* cubic gallium monophosphide, interstitial Ca (Caᵢ) diffusion, path: the lowest for long-range travel, charge +2: r²SCAN (remark: not checked against measurements) migration barrier at a hydrostatic volume change of -1.5% 1.619 eV, migration barrier at a hydrostatic volume change of +1.5% 1.517 eV, migration barrier at -2% biaxial strain in the (001) plane in the most favourable orientation 1.632 eV, migration barrier at +2% biaxial strain in the (001) plane in the most favourable orientation 1.478 eV, migration barrier at -1% strain under uniaxial stress along [110] in the most favourable orientation 1.529 eV, migration barrier at +1% strain under uniaxial stress along [110] in the most favourable orientation 1.493 eV
* alpha-titanium (space group P6₃/mmc, hexagonal), diffusion of Ti-site Cr via Ti vacancies, path: the lowest for long-range travel within one plane: GGA-PBEsol (remark: a rival form or path lies close; this method missed its lab check) migration barrier at a hydrostatic volume change of -1.5% 0.523 eV, migration barrier at a hydrostatic volume change of +1.5% 0.502 eV, migration barrier at -2% biaxial strain in the (001) plane 0.530 eV, migration barrier at +2% biaxial strain in the (001) plane 0.493 eV, migration barrier at -1% strain under uniaxial stress along [100] in the most favourable orientation 0.520 eV, migration barrier at +1% strain under uniaxial stress along [100] in the most favourable orientation 0.570 eV
* zircon-type ZrSiO₄, interstitial As (Asᵢ) diffusion, path: the lowest for long-range travel along one line, charge +3: r²SCAN (remark: a rival form or path lies close; not checked against measurements) migration barrier at a hydrostatic volume change of -1.5% 1.315 eV, migration barrier at a hydrostatic volume change of +1.5% 1.333 eV, migration barrier at -2% biaxial strain in the (001) plane 1.227 eV, migration barrier at +2% biaxial strain in the (001) plane 1.385 eV, migration barrier at -1% strain under uniaxial stress along [100] 1.284 eV, migration barrier at +1% strain under uniaxial stress along [100] 1.328 eV
* theta-tantalum(III) nitride, diffusion of N-site As via N vacancies, path: the lowest for long-range travel within one plane: GGA-PBEsol (remark: a rival form or path lies close; a doubtful electronic state; not checked against measurements) migration barrier at a hydrostatic volume change of -1.5% 4.807 eV, migration barrier at a hydrostatic volume change of +1.5% 4.708 eV, migration barrier at -2% biaxial strain in the (001) plane 4.881 eV, migration barrier at +2% biaxial strain in the (001) plane 4.566 eV, migration barrier at -1% strain under uniaxial stress along [100] in the most favourable orientation 4.703 eV, migration barrier at +1% strain under uniaxial stress along [100] in the most favourable orientation 4.689 eV
* bixbyite scandium sesquioxide, diffusion of Sc-site Zr via Sc vacancies, path: the lowest for long-range travel, charge -2: r²SCAN (remark: a rival form or path lies close; not checked against measurements) migration barrier at a hydrostatic volume change of -1.5% 2.842 eV, migration barrier at a hydrostatic volume change of +1.5% 2.992 eV, migration barrier at -2% biaxial strain in the (001) plane in the most favourable orientation 2.530 eV, migration barrier at +2% biaxial strain in the (001) plane in the most favourable orientation 2.708 eV, migration barrier at -1% strain under uniaxial stress along [110] in the most favourable orientation 2.828 eV, migration barrier at +1% strain under uniaxial stress along [110] in the most favourable orientation 2.878 eV
* B1 zirconium(III) nitride, diffusion of Zr-site Nb via Zr vacancies, path: the lowest for long-range travel: GGA-PBEsol (remark: a rival form or path lies close; not checked against measurements) migration barrier at a hydrostatic volume change of -1.5% 4.665 eV, migration barrier at a hydrostatic volume change of +1.5% 4.276 eV, migration barrier at -2% biaxial strain in the (001) plane in the most favourable orientation 4.611 eV, migration barrier at +2% biaxial strain in the (001) plane in the most favourable orientation 3.771 eV, migration barrier at -1% strain under uniaxial stress along [100] in the most favourable orientation 4.415 eV, migration barrier at +1% strain under uniaxial stress along [100] in the most favourable orientation 4.315 eV
* zinc-blende InP (space group F-43m), Pt migration by the interstitial mechanism, path: the lowest for long-range travel, charge 0: r²SCAN (remark: this method missed its lab check) migration barrier at a hydrostatic volume change of -1.5% 0.877 eV, migration barrier at a hydrostatic volume change of +1.5% 0.913 eV, migration barrier at -2% biaxial strain in the (001) plane in the most favourable orientation 0.913 eV, migration barrier at -1% strain under uniaxial stress along [110] in the most favourable orientation 0.877 eV, migration barrier at +1% strain under uniaxial stress along [110] in the most favourable orientation 0.879 eV
* anatase TiO2 (space group I41/amd), Br migration by the interstitial mechanism, path: the lowest for long-range travel, charge +1: r²SCAN (remark: not checked against measurements) migration barrier at a hydrostatic volume change of -1.5% 1.119 eV, migration barrier at a hydrostatic volume change of +1.5% 1.066 eV, migration barrier at -2% biaxial strain in the (001) plane 1.282 eV, migration barrier at -1% strain under uniaxial stress along [100] in the most favourable orientation 1.014 eV, migration barrier at +1% strain under uniaxial stress along [100] in the most favourable orientation 0.932 eV
* zincblende zinc monosulfide (space group F4̄3m, cubic), diffusion of Zn-site Cd via Zn vacancies, path: the lowest for long-range travel, charge -2: r²SCAN (remark: a rival form or path lies close; not checked against measurements) migration barrier at a hydrostatic volume change of -1.5% 1.359 eV, migration barrier at a hydrostatic volume change of +1.5% 1.398 eV, migration barrier at -2% biaxial strain in the (001) plane in the most favourable orientation 1.209 eV, migration barrier at +2% biaxial strain in the (001) plane in the most favourable orientation 1.304 eV, migration barrier at -1% strain under uniaxial stress along [110] in the most favourable orientation 1.319 eV, migration barrier at +1% strain under uniaxial stress along [110] in the most favourable orientation 1.368 eV
* sinoite (disilicon dinitride oxide), interstitial Ca (Caᵢ) diffusion, path: the lowest for long-range travel along one line, charge +2: r²SCAN (remark: not checked against measurements) migration barrier at a hydrostatic volume change of -1.5% 1.054 eV, migration barrier at a hydrostatic volume change of +1.5% 0.985 eV, migration barrier at -2% biaxial strain in the (001) plane 1.076 eV, migration barrier at +2% biaxial strain in the (001) plane 0.949 eV, migration barrier at -1% strain under uniaxial stress along [100] 0.998 eV, migration barrier at +1% strain under uniaxial stress along [100] 1.048 eV